Crystal & Space group & Theory & Heat of formation [eV per atom] \\
\hline
Ca4OCl6 & P63mc & r2SCAN & -2.85 \\
NASICON-type CaZr$_4$(PO$_4$)$_6$ & - & r2SCAN & -3.02 \\